Calculated properties

the (100) Be2Zn3SSe4 surface [I-4m2] (d_slab = 3.8 Å) was studied in r²SCAN, where its E_vac − E_VBM equals 5.76 eV.

Ca2Zn3GaGe4 [C222] was studied in SG4, where its DOS near EF (about ±0.4 eV) equals 0.238 states/eV per atom.

Within BEEF-vdW, the (010) HfPt3Pd4 surface [Immm] (d_slab = 9.9 Å) is found to have a computed electronic band gap of 0.00 eV.

Within HSE, the (110) Y3ScIr4 surface [P4/mmm] (d_slab = 11.6 Å) is found to have a computed electronic band gap of 0.00 eV.

Within r²SCAN, a neutral N vacancy (next to 2 Sc and 4 Y) in Y2Sc3InN6 [P2/m] (24-atom cell) is found to have an average outward relaxation of the first-neighbor shell around the defect of 0.057 Å and a maximum host-atom displacement of 0.119 Å.

Within HSE, a neutral missing Al atom (v_Al) (next to 6 Al and 5 Pt) in Pt4Cu2Al9 [P-1] (30-atom supercell) is found to have a DOS near EF (about ±0.4 eV) of 0.203 states/eV per atom.

La3O8 [P-31m] was studied in SevenNet-l3i5 (machine-learned potential), where its atomic volume equals 18.6 Å3/atom.

The (110) surface of TiVCoAl [F-43m] (8.4 Å film) was studied in r²SCAN+rVV10 (remark: doubtful), where its largest local magnetic moment (spin contribution) equals 2.329 μ_B.

Within PET-OMat-S (machine-learned potential), a neutral missing Na atom (v_Na) in NaNbS6 [Cc] (32-atom host supercell, chemical potentials taken from the elemental phases) is found to have a formation enthalpy of 2.24 eV.

The (100) surface of InGa4As5 [I-4m2] (6.1 Å film) was studied in HSE, where its surface energy equals 0.68 J/m2.

Au6In3Sb2 [P2_1/c] was studied in r²SCAN, where its minimum interatomic distance equals 2.725 Å.

Within r²SCAN, the (010) Ag2GeSTe2 surface [Cmc2_1] (d_slab = 3.6 Å) is found to have an E_vac − E_VBM of 5.37 eV.

A Ba-on-Sr substitution (Ba_Sr) (15-fold site) in Sr3Cu4Al2 [C2/m] (1 of 9 replaced) was studied in GGA-PBEsol, where its substitution energy E_sub equals 0.21 eV.

A neutral missing In atom (v_In) in AgInS2 [R3m] (28-atom host supercell, chemical potentials taken from the elemental phases) was studied in GGA-PBEsol, where its formation enthalpy equals 3.46 eV.

Within rev-vdW-DF2, Mn2Ge [Fmmm] is found to have a DOS near EF (about ±0.4 eV) of 1.046 states/eV per atom, a DOS spin polarization near EF of -5.53 % and a largest local magnetic moment (spin contribution) of 3.039 μ_B.

A Cd-on-Al substitution (Cd_Al) in Sc2Co3Al [R-3m] (1 of 4 replaced) was studied in HSE (remark: doubtful: the cells may be in different spin or electronic states, so their differences needn't come from the stated change), where its DOS near EF (about ±0.4 eV) equals 0.482 states/eV per atom.

the (110) BaCaZnAs2 surface [Cmc2_1] (d_slab = 16.7 Å) was studied in r²SCAN, where its electron affinity χ equals 1.81 eV.

Within HSE, Cs3RbCd4O2Se4 [P1] is found to have a mass per unit volume of 5.118 g/cc, an average distance from each atom to its closest neighbor of 2.568 Å, a unit-cell parameter a of 7.062 Å, a b lattice parameter of 7.798 Å, a length of lattice vector c of 8.749 Å and a mean separation ⟨d⟩ between cesium and its 2 closest neighbors of 3.150 Å.

Within GGA-PBEsol, Zr2Ti2CrN5 [I4/mmm] (remark: without LO-TO splitting) is found to have a highest Γ-point phonon frequency of 658 cm^-1.

SrZnO2 [Cmcm] was studied in WC, where its hole effective mass (harmonic mean over directions) equals 1.011 m₀ and its max. Γ phonon freq. (computed cell) equals 667.6 cm^-1.

BaSrGa6Al2 [P4mm] was studied in r²SCAN, where its unit-cell parameter a equals 4.508 Å, its length of lattice vector c equals 10.82 Å, its mass per unit volume equals 5.265 g/cc, its average distance from each atom to its closest neighbor equals 2.781 Å and its mean separation ⟨d⟩ between aluminum and its 5 closest neighbors equals 2.637 Å.

Within GGA-PBEsol, Ti2NbZn3 [P4/mmm] is found to have an atomic volume of 15.0 Å3/atom.

CaZnSiGeN4 [I-4] was studied in WC, where its me* equals 0.27 m₀.

Within LDA, VSn2PtS7Te [Cm] (remark: doubtful: it includes the strain energy of another functional's geometry) is found to have a formation energy from the elements of -0.48 eV atom⁻¹.